Computed values

compound; symmetry; case; theory; remark; result
InGaF6; R-3; -; r²SCAN+rVV10; or more; "electrons' least distance to the next band, among the states near their edge 5.00 eV; electrons' distance to the next band at their edge 5.00 eV"
Mn5Ga2Si; I4/mmm; (100) surface; DFT (r2SCAN); -; surface energy 1.55 J/m2